DFT results

compound & functional & remark & result \\
\hline
the reaction SiCl2CH3* → CH3* + SiCl2* on Ni(111) & RPBE//rev-vdW-DF2 & - & barrier height from the adsorbed reactant to the transition state 0.83 eV \\
elementary step cyclo[CH$_{2}$CH$_{2}$CH$_{2}$CH$_{2}$CH$_{2}$CH$_{2}$]* → cyclo[CH$_{2}$CH$_{2}$CH$_{2}$CH$_{2}$CH$_{2}$CH]* + H* on the Ru(0001) surface & RPBE//rev-vdW-DF2 & the reactant is unbound in this method, so this means little & barrier height from the adsorbed reactant to the transition state 0.97 eV \\
the reaction AlI4* → AlI3* + I* on Al/Sc-terminated Al3Sc(111) & RPBE//rev-vdW-DF2 & further bonds break past the saddle & barrier height from the adsorbed reactant to the transition state 0.29 eV \\
CH$_{3}$CH* → CH$_{3}$* + CH* on the Si-terminated C49-TiSi$_{2}$(021) surface (a < c < b) & optB88-vdW//rev-vdW-DF2 & the same calculation in rev-vdW-DF2 missed its lab check & barrier height from the adsorbed reactant to the transition state 1.79 eV \\
elementary step cyclo[CCH(O)CH$_{2}$CH$_{2}$CCHCH$_{2}$CH$_{2}$]* → cyclo[CCH(O)CH$_{2}$CH$_{2}$CCHCH$_{2}$CH]* + H* on the Rh(211) surface & RPBE//rev-vdW-DF2 & - & barrier height from the adsorbed reactant to the transition state 0.30 eV \\
dissociation of Ta(NH$_{2}$)F$_{5}$* into Ta(NH)F$_{5}$* and H* on N-terminated ε-TaN(10-11) & r2SCAN+rVV10//rev-vdW-DF2 & the same calculation in rev-vdW-DF2 missed its lab check; a bond is so stretched that an adsorbate may be little more than its pieces; the barrier may be far too high, as the path may not begin at the reactant's lowest pose; further bonds break past the saddle & barrier height from the adsorbed reactant to the transition state 1.83 eV \\
O$_{2}$(a) → 2 O(a) on IrSi(011) (Si termination, b < a < c) & optB88-vdW//rev-vdW-DF2 & the same calculation in rev-vdW-DF2 missed its lab check; it probably has a faster way to split; the top lies below the separated reactants or products & barrier height from the adsorbed reactant to the transition state -0.01 eV; transition-state energy referenced to the vapor-phase reactant -2.36 eV \\
the reaction SiH2Br2* → SiH2Br* + Br* on Si-terminated tetragonal MoSi2(112) & RPBE//rev-vdW-DF2 & the reactant is unbound in this method, so this means little & barrier height from the adsorbed reactant to the transition state 0.31 eV \\